According to RPBE//r2SCAN+rVV10, the reaction Zr(NMe2)3* + F* + HNMe2(g) → Zr(NMe2)4* + HF(g) at a top Zr atom (originally bonded to 6 F; already out on the surface, 6.4 Å from its lattice site) on fluorinated monoclinic ZrO2(-111), with 18.0 F per nm² (in a rebuilt form of the surface, 1.33 nm² cell) (remark: not checked against measurements; includes a rearrangement of the surface; the surface has many rebuilt forms, and lower ones may exist; the surface is metastable, as it has a lower form) has a ΔE_uptake of the ligand of 2.97 eV. At the rev-vdW-DF2//r2SCAN+rVV10 level, the reaction Ga(OCH3)2* + F* + Si(CH3)3(OCH3)(g) → Ga(OCH3)3* + SiF(CH3)3(g) at a top Ga atom (originally bonded to 3 N and 3 F) on GaN (0001) slab carrying 0.75 F per top Ga (1.40 nm² cell) (remark: not checked against measurements; a state may be metastable; the polar slab has an unscreened field) shows a ΔE_uptake of the ligand of -0.61 eV.